DFT results

ordered Sr2NBr0.5Cl0.5 (R-3m) by DFT-r2SCAN => electron mass (in the ab plane) 0.55 m_e, electron mass (along c) 0.57 m_e
RbAg2IrCl6 (R-3) by r2SCAN+rVV10 => electron mass (in the ab plane) 6.5 m_e, electron mass (along c) 6.1 m_e
CsCu2H3 (Cmcm) by DFT-r2SCAN => electron mass (along c) 0.42 m_e, electron mass (along a) 0.46 m_e, electron mass (along b) 1.1 m_e
K4BaGe3O9 (C2) by DFT-r2SCAN => electron mass (along b) 0.48 m_e, electron mass (across that direction) 0.46 m_e
AcCoNbO6 (C2) by r2SCAN+U => electron mass (at 4° from the normal to the bc plane) 16 m_e, electron mass (along b) 19 m_e
LiAgCuCl4 (Imma) by DFT-r2SCAN => electron mass (along a) 1.0 m_e, electron mass (along b) 1.7 m_e, electron mass (along c) 1.8 m_e
CsAgInBr6 (C2) by r2SCAN+rVV10 => electron mass (along b) 9.4 m_e, electron mass (at 3° from the normal to the bc plane) 22 m_e, electron mass (at 3° from c) 35 m_e
MgZnSeS (P3m1) by DFT-r2SCAN => electron mass (in the ab plane) 0.17 m_e, electron mass (along c) 0.24 m_e
Sr2In2O5 (C2/m) by DFT-r2SCAN => electron mass (at 7° from the normal to the bc plane) 0.28 m_e, electron mass (along b) 0.30 m_e, electron mass (at 7° from c) 0.32 m_e
KAgUTe3 (Cmcm) by r2SCAN+rVV10 => electron mass (along c) 1.6 m_e, electron mass (along a) 1.8 m_e, electron mass (along b) 17 m_e
C7H5BrN2 (P21/c) by r2SCAN+rVV10 => electron mass (at 23° from [10−1]) 3.0 m_e, electron mass (at 2° from [101]) 4.3 m_e, electron mass (along b) 7.0 m_e
Rb2KAgO (P4/mmm) by r2SCAN+rVV10 => electron mass (in the ab plane) 0.34 m_e, electron mass (along c) 0.46 m_e
SrB2Br8 (C2/c) by r2SCAN+rVV10 => electron mass (at 10° from c) 1.2 m_e, electron mass (at 10° from the normal to the bc plane) 1.8 m_e, electron mass (along b) 1.9 m_e
Ba2Co3N2 (Cmce) by DFT-r2SCAN => electron mass (along c) 0.46 m_e, electron mass (along a) 1.1 m_e, electron mass (along b) 4.0 m_e
C16H20AuN4NaO4S6 (P-1) by r2SCAN+rVV10 => electron mass (at 16° from the normal to the ac plane) 0.72 m_e, electron mass (at 3° from [10−1]) 5.7 m_e
Na3Li3HgBr8 (R-3m) by r2SCAN+rVV10 => electron mass (in the ab plane) 0.40 m_e, electron mass (along c) 0.53 m_e
CuP2 (P21/c) by DFT-r2SCAN => electron mass (at 10° from c) 0.52 m_e, electron mass (along b) 0.83 m_e, electron mass (at 10° from the normal to the bc plane) 0.96 m_e
RbTlCuCl4 (P21/m) by r2SCAN+rVV10 => electron mass (along b) 2.9 m_e, electron mass (at 2° from [101]) 26 m_e
Cs2TiI4Cl2 (C2/m) by r2SCAN+rVV10 => electron mass (along b) 1.1 m_e, electron mass (at 16° from a) 23 m_e, electron mass (at 16° from the normal to the ab plane) 47 m_e
Ca3Co2Te2O12 (P1) by r2SCAN+U => electron mass (along [110]) 6.8 m_e, electron mass (at 11° from c) 36 m_e
MgMn2(PO4)2F2 (P1) by r2SCAN+U => electron mass (at 6° from a) 1.8 m_e, electron mass (at 17° from [101]) 14 m_e
SiSe2 (P21/c) by r2SCAN+rVV10 => electron mass (along a) 0.27 m_e, electron mass (along b) 1.2 m_e, electron mass (along c) 6.9 m_e
CoCrO4 (Cmcm) by r2SCAN+U => electron mass (along b) 1.8 m_e, electron mass (along c) 3.0 m_e, electron mass (along a) 8.7 m_e
Sr2SbI (R-3m) by r2SCAN+rVV10 => electron mass (in the ab plane) 0.39 m_e, electron mass (along c) 0.40 m_e
BaDyCuTe3 (Cmcm) by r2SCAN+rVV10 => electron mass (along a) 0.28 m_e, electron mass (along b) 0.78 m_e, electron mass (along c) 0.80 m_e
ordered Sr1.5Ca0.5NI (Cm) by r2SCAN+rVV10 => electron mass (along b) 0.50 m_e, electron mass (at 7° from c) 0.51 m_e, electron mass (at 7° from the normal to the bc plane) 0.61 m_e
Rb2TeI4 (I4/mmm) by r2SCAN+rVV10 => electron mass (in the ab plane) 0.34 m_e, electron mass (along c) 14 m_e
Lu(SH)S (Cmc21) by r2SCAN+rVV10 => electron mass (along c) 0.51 m_e, electron mass (along a) 0.94 m_e, electron mass (along b) 1.0 m_e
C23H27BrO4 (P1) by r2SCAN+rVV10 => electron mass (along a) 2.9 m_e
Mn2RhS4 (P4122) by DFT-r2SCAN => electron mass (in the ab plane) 1.5 m_e, electron mass (along c) 1.2 m_e
Fr2O2 (Immm) by r2SCAN+rVV10 => electron mass (along a) 0.35 m_e, electron mass (along c) 0.45 m_e, electron mass (along b) 2.0 m_e
Ba2As3 (P21/c) by r2SCAN+rVV10 => electron mass (at 27° from a) 0.63 m_e, electron mass (along b) 1.0 m_e, electron mass (at 4° from [101]) 1.0 m_e